Task: estimate the r²SCAN+rVV10 with HSE06 band edges result for a cubic Cr(111)/hexagonal MoS₂(0001) stack (remark: this method failed a lab check: a barrier's change between two metals on one substrate).
Answer: Ec − EF at the interface 0.731 eV and EF − Ev at the interface 0.715 eV